Al(C2H5)2F adsorbed on Al/Rh-terminated RhAl(110); rev-vdW-DF2 (remark: this method missed its lab check on binding energies); harmonic free energy of adsorption at 10 Pa (200 °C) -0.41 eV; harmonic free energy of adsorption at 10 Pa (300 °C) -0.11 eV; harmonic free energy of adsorption at 10 Pa (400 °C) 0.19 eV
rutile TiO2 with 2 Ga for Ti and 1 O vacancy in 8 formula units, lowest arrangement found, (110) film at 0% biaxial strain, space group P1, the ideal rutile cell's axes a ≤ b; PBEsol (remark: the same calculation in r2SCAN+rVV10 missed its lab check; functionals disagree on whether it's polar; for one orientation of the dopants; the cell is polar, so this may be a frozen ferroelectric's response; r2SCAN+rVV10 missed a lab check of how strain shifts anatase's soft mode; undoped rutile TiO2 comes out much too soft); soft-mode frequency along a 62 cm-1; soft-mode frequency along b 62 cm-1; soft-mode frequency along c 135 cm-1; soft-mode share of the ionic permittivity along a 0.16; soft-mode share of the ionic permittivity along b 0.34; soft-mode share of the ionic permittivity along c 0.21
N2H4* → 2 NH2* on acac-precovered Ru(0001) (2.5 acac/nm²), 1.59 nm² cell, acac: acetylacetonate; optB88-vdW//rev-vdW-DF2 (remark: the same calculation in rev-vdW-DF2 missed its lab check on clean surfaces' barriers; any barrier to entering the layer is left out); energy of the transition state relative to the gas-phase reactant -1.69 eV
gas-phase reaction Si(CH3)3(N(CH3)2) + Si(NH2)4 → Si(CH3)3(NHSi(NH2)3) + HN(CH3)2, second reactant: a molecular model of an amino group; surface modeled: silicon nitride; ωB97X-D3(BJ); Si-N distance (new bond in the first product) 1.74 Å; Si-N Mayer bond order (new bond in the first product) 1.07; Hirshfeld charge on the Si at the reaction site in the first product 0.42 e; H-N distance (new bond in the second product) 1.01 Å; H-N Mayer bond order (new bond in the second product) 0.98
germanium-doped wurtzite GaN (6.25% of the cation sites) with 2.08% compensating cation vacancies, no applied stress, one quasirandom Ga44Ge3N48 supercell, single-domain homogeneous reversal by way of the h-BN-type structure; HSE06 on r²SCAN+rVV10 geometries; calculated band gap (at the transition state) 2.53 eV
wurtzite GaN with Y on 8.33% of the cation sites, (0001) film at -2% biaxial strain, one quasi-random Ga44Y4N48 cell; r²SCAN+rVV10 (remark: not checked against measurements); electromechanical coupling kt² 1.7 %
amorphous Si3N4 with 4.3 NH2 and 4.3 NH per nm², reaction [C11H19O2]* + MoO2Cl2 → Cl* + [C11H19O2]MoO2Cl at a full inhibitor layer of 2,2,6,6-tetramethyl-3,5-heptanedione (enol) (bound by Hthd + NH2* → C11H19O2* + NH3; 1.7 per nm²), less one molecule per cell,, 1.16 nm² cell; optB88-vdW//r²SCAN+rVV10 (remark: not checked against measurements; its edge-sharing tetrahedra may be unusually reactive; one patch of a glass that a learned potential made; the reference layer relaxed to a lower form; the slab has a lower form); transition-state energy (relative to the separated reactants) 1.61 eV; activation barrier (from the adsorbed state) 2.80 eV; reaction energy (from the separated reactants to the adsorbed products) -1.25 eV; reaction energy (from the separated reactants to the separated products) 0.22 eV
B_Se in free-standing monolayer 2H-WSe2; HSE06 (remark: such values missed their lab check); transition level above valence band (+1/0) -0.11 eV; transition level below conduction band (+1/0) 2.19 eV; transition level relative to the vacuum level (+1/0) -5.58 eV; transition level above valence band (0/-1) 0.73 eV; transition level below conduction band (0/-1) 1.35 eV; transition level relative to the vacuum level (0/-1) -4.75 eV
reaction C3F3(g) + e⁻ → CF2⁺(g) + C2F(g) + 2e⁻, parent molecule: trifluoropropargyl radical; PBE0-D3(BJ)//ωB97X-D3(BJ) (remark: not checked against measurements); thermochemical threshold energy at 0 K 15.58 eV
Mo on Rh(100) in pseudomorphic registry; PBEsol (remark: the same calculation in r2SCAN+rVV10 missed its lab check on wetting); energy per atom to add monolayer 1 from the unstrained bulk metal (negative if it wets) 0.22 eV; energy per atom to add monolayer 2 from the unstrained bulk metal 0.03 eV; energy per atom to add monolayer 3 from the unstrained bulk metal 0.44 eV; change in surface energy from the first monolayer, against the bulk metal 0.49 J/m²; binding energy per atom of the first monolayer against free atoms (positive if bound) 6.90 eV; energy per atom to bury the first monolayer under the substrate's top layer -0.91 eV
tetragonal (P42/nmc) Hf0.5Zr0.5O2 with Ti on 12.5% of the cation sites, clamped to the polar phase's (111) plane at 0% biaxial strain, in its own lowest orientation, one quasi-random Hf14Zr14Ti4O64 cell; r²SCAN+rVV10 (remark: the tetragonal cell is distorted, and is tetragonal only on average); mean Born effective charge of Ti 5.32 e; mean Born effective charge of Hf 5.33 e; mean Born effective charge of Zr 5.40 e; mean Born effective charge of O -2.68 e
NH3 adsorbed on dehydrated a-SiO2 with strained, exposed Si sites and a free OH density of 1.4 nm⁻², undissociated, 0.69 molecules/nm²; HSE06-D3//r²SCAN+rVV10 (remark: the same calculation in r2SCAN+rVV10 missed its lab check; one small patch, and a learned potential made the glass; the surface is metastable, as it has a lower form); adsorption energy (negative if bound) -1.54 eV
W(110): cyclo[CH2CH2CH2CH2CHCH]* → cyclo[CH2CH2CH2CHCHCH]* + H*; harmonic transition-state theory on rev-vdW-DF2 (remark: this method missed its lab check on barriers); log10 of the forward rate constant in s⁻¹ (200 °C) 11.7; log10 of the forward rate constant in s⁻¹ (300 °C) 11.9; log10 of the forward rate constant in s⁻¹ (400 °C) 12.1; log10 of the backward rate constant in s⁻¹ (300 °C, per site at unit coverages) 6.5; log10 of the reaction probability per collision from the gas (300 °C) 0.0
reaction of Ga(CH3)3 with SiH2Cl2 to form Ga(SiHCl2)(CH3)2 and CH4 in the gas phase; transition-state theory with Eckart tunneling on PW6B95-D3(BJ)//ωB97X-D3(BJ) (remark: not checked against measurements); log10 of the rate constant in cm³ molecule⁻¹ s⁻¹ (100 °C, high-pressure limit) -32.4; log10 of the rate constant in cm³ molecule⁻¹ s⁻¹ (200 °C, high-pressure limit) -28.7; log10 of the rate constant in cm³ molecule⁻¹ s⁻¹ (300 °C, high-pressure limit) -26.2; log10 of the rate constant in cm³ molecule⁻¹ s⁻¹ (400 °C, high-pressure limit) -24.4
otherwise H-terminated Si(110), reaction Si3H8(g) → Si2H5* + SiH3* (dissociative adsorption) at two bonded surface atoms (bare Si and bare Si), in-plane supercell area 1.25 nm²; HSE06-D3(BJ)//r²SCAN+rVV10 with a CCSD(T) cluster correction (remark: r2SCAN+rVV10 missed its lab check on barriers; a lower path may exist); activation barrier (from the adsorbed state) 0.59 eV; transition-state energy (relative to the separated reactants) -0.07 eV; reverse barrier 2.64 eV; overall barrier (largest rise from any state to a later one) 0.59 eV
amorphous 1:2:1 indium-gallium-zinc oxide, O atom (bonded to 2 In and 1 Ga; 2.96 Å from the defect) at an O vacancy (charge 0; the missing O was bonded to 1 In and 2 Ga; nearest metals In at 1.6 Å, Ga at 1.7 Å, Ga at 2.1 Å, Ga at 3.5 Å and Ga at 3.7 Å); LAK on r²SCAN geometries (remark: such values missed their lab check; a learned potential made the glass); quadrupole coupling C_Q of ¹⁷O 4.64 MHz